{"formula": "CoNi3Si8", "sg": "Cmmm", "case": "neutral Ni vacancy (site 2 of 2), 24-atom cell, from the pure elements", "xc": "r²SCAN", "E_f [eV]": 2.95}
{"formula": "Ga2TeSe", "sg": "P3m1", "case": "neutral Ga on the Te site (site 1 of 2), 32-atom supercell, referenced to the pure elements", "xc": "PBE+D3(BJ)", "E_f [eV]": 2.06}
{"formula": "Pt3Se4S2", "sg": "R3", "case": "neutral S-on-Se antisite (site 1 of 2), 36-atom cell, from the pure elements", "xc": "PBE+D3(BJ)", "E_f [eV]": -0.10}
{"formula": "Zn3MgTe4", "sg": "I-42m", "case": "neutral vacancy on the Zn sublattice (site 2 of 2), 32-atom supercell, referenced to the pure elements", "xc": "PBE+D3", "remark": "doubtful: it includes the strain energy of another functional's geometry", "E_f [eV]": 2.40}